Calculated properties

MgZnO2 (P4/mmm, No. 123) was studied in PBE0 (remark: doubtful: it includes the strain energy of another functional's geometry), where its MgO–ZnO mixing energy (Fm-3m endmembers as reference) equals -4.261 meV atom⁻¹.